NbNi2Cu [P4/mmm], using the NbIr2Cu cell parameters
functional: WC
DOS near EF (about ±0.2 eV): 1.670 states/eV per atom
mean Fermi velocity ⟨vF⟩: 1.544 10⁵ m/s
spin polarization near the Fermi level: 41.30 %
highest spin magnetic moment among all atomic sites: 0.460 μB

PbMg2ZnSeTe3 [Amm2], on the lattice of HgMg2ZnSeTe3
functional: r²SCAN
DOS near EF (about ±0.2 eV): 0.142 states/eV per atom

PdAg5 [Cmmm], +2.4% equibiaxial strain in (100), other strain components zero
functional: r²SCAN
DOS near EF (about ±0.2 eV): 0.248 states/eV per atom
strain energy: 13.43 meV/atom
average in-plane stress (σxx + σyy)/2 (tensile > 0): 4.998 GPa

TaMoSSe3 [P3m1]
functional: rVV10
DOS near EF (about ±0.2 eV): 0.454 states/eV per atom
arithmetic mean of the Voigt and Reuss shear moduli: 26.39 GPa
polycrystalline Young's modulus (Hill): 67.40 GPa
single-crystal elastic constant C11: 158.5 GPa
single-crystal elastic constant C12: 50.63 GPa
single-crystal elastic constant C13: 12.04 GPa